Calculated properties

HISS predicts that a neutral N vacancy in Ta2MoN3 [P-62m] (36-atom cell) has a density of states N(E) averaged over approximately EF ± 0.4 eV of 0.291 states/eV per atom.